At the hybrid DFT (HSE06) level, Ga2AlN2P (Imm2) (+1% biaxial strain in the (010) plane) shows a calculated smallest direct gap of 1.276 eV and a median energy of the optical transitions of 6.927 eV. According to DFT (PBEsol), tetragonal BaTiO3 (P4mm) (+5.4% shear strain between [100] and [001]) has a calculated smallest direct gap of 2.216 eV. As measured, unstrained BaTiO3 (P4mm) has a smallest direct gap of 3.05 eV (298 K, optical absorption). According to hybrid DFT (HSE06), La2GeI2 (R-3m) (at 4 GPa) has a calculated smallest direct gap of 0.535 eV. At the r²SCAN0 level, Na2LaInSe4 (P2/m) shows a calculated smallest direct gap of 2.349 eV.